marcasite-type ruthenium diphosphide; HSE06; computed least direct gap: 1.80 eV; density: 6.32 g/cm³; energy above competing phases: -86 meV/atom [expt.: density = 6.261 g/cm³ (x-ray)]
monoclinic HfVO$_{4}$ [C2/m]; r²SCAN+U; computed Kane energy of the transition across the least direct gap: 0.01 eV; computed height of the onset of absorption above the band gap: 0.11 eV; birefringence at 589 nm: 0.343; refractive index at 589 nm: 2.22
rhombohedral PbLa$_{3}$O$_{6}$ [R$\bar{3}$], element: Pb; r²SCAN, harmonic; lowest optical phonon at Γ (negative if imaginary) by r2SCAN: 52 cm⁻¹; highest phonon at Γ without the LO shift by r2SCAN: 516 cm⁻¹; lowest phonon among the waves that double the cell (negative if imaginary) by r2SCAN: 39 cm⁻¹; most imaginary phonon (negative, or 0 if there is none) by r2SCAN: 0 cm⁻¹; top of the phonon spectrum by r2SCAN: 553 cm⁻¹; mean phonon frequency by r2SCAN: 248 cm⁻¹
tetragonal ordered Mg$_{0.2}$Cd$_{0.8}$Se [I$\bar{4}$]; strained cells' stresses (r²SCAN+rVV10); longitudinal modulus, as AMSET was given it: 73 GPa
monoclinic LaScGe$_{2}$O$_{7}$ [C2]; r²SCAN; lattice thermal conductivity along a at 300 K by the Boltzmann equation in r2SCAN: 4.20 W/(m K); lattice thermal conductivity along b at 300 K by the Boltzmann equation in r2SCAN: 2.99 W/(m K); lattice thermal conductivity along c at 300 K by the Boltzmann equation in r2SCAN: 4.14 W/(m K); free path beyond which half of the heat is carried at 300 K by the Boltzmann equation in r2SCAN: 24.5 nm; mean lattice thermal conductivity with one isotope of each element at 300 K by the Boltzmann equation in r2SCAN: 3.84 W/(m K); share of the heat-carrying phonons' scattering that is by four-phonon collisions at 300 K by the Boltzmann equation in r2SCAN: 11.0 %
Mn2FeZnN [P4/mmm]; r²SCAN; volume: 12 Å³/atom
rhombohedral Mg$_{2}$BiN [R$\bar{3}$m]; r²SCANh; magnetic moment: 0.0 μB/atom
monoclinic Tm(SeO$_{3}$)F [P2$_{1}$/c]; G0W0 with the Bethe-Salpeter equation (from r²SCAN) (remark: 4f levels left out); energy of the lowest direct exciton by G0W0 and the Bethe-Salpeter equation: 5.87 eV; computed binding energy of the exciton that the optical gap counts: 1.26 eV